Computed values

* uncovered (110) face of molybdenum, surface Mo atom (bonded to 10 Mo, and to Cl of the adsorbate; 0.1 Å above the adsorbate-free surface's top heavy atom; one of 3 alike) beside intact adsorbed SiHCl3, surface coverage 0.89 nm⁻²: PBEsol ΔSCF on r2SCAN+rVV10 geometries (remark: its lab check passed, but had no case like this; at best metastable, as a reacted form is lower) Mo 3d5/2 binding energy (referenced to the Fermi level, calibrated to one measured line) 227.73 eV, ΔBE(Mo 3d5/2) vs. the substrate peak -0.17 eV
* hexagonal PbZnBa in P63/mmc, r2SCAN-optimized geometry: r2SCAN+SOC + Boltzmann transport with a constant mean free path (remark: not checked against measurements) [ρ(B) − ρ(0)]/ρ(0) (orbital, B ⊥ J, mean of three axes, Bλ = 100 T nm) 1.7 %, [ρ(B) − ρ(0)]/ρ(0) (orbital, B ⊥ J, mean of three axes, Bλ = 1000 T nm) 89 %, orbital contribution to the longitudinal magnetoresistance at Bλ = 100 T nm, averaged over x, y and z 0.12 %, orbital contribution to the longitudinal magnetoresistance at Bλ = 1000 T nm, averaged over x, y and z 2.3 %
* Y-substituted wurtzite Al0.75Sc0.25N (12.5% cation-site substitution), fully relaxed, single Al30Sc12Y6N48 SQS: DFT-LDA (remark: the same calculation in r2SCAN+rVV10 missed its lab check) high-frequency relative permittivity ε_∞ perpendicular to c 5.55, high-frequency relative permittivity ε_∞ along c 5.83
* Bi(OtBu)3 adsorbed on bare Cu(111), molecular adsorbate, areal density 0.67 nm⁻²: r2SCAN+rVV10 shortest adsorbate–surface Bi–Cu distance 2.53 angstrom, shortest adsorbate–surface O–Cu distance 2.02 angstrom, maximum adsorption-induced Bi–O bond length change 0.266 angstrom